Computed values

formula	symmetry	case	theory	F-Si bond distance at the defect site [Å]
4H-silicon carbide	#186	F_{C}–Ti_{Si} complex, 0 charge state in 4H, slightly distorted from Cs to C1 symmetry	RPBE at r2SCAN's lattice	1.641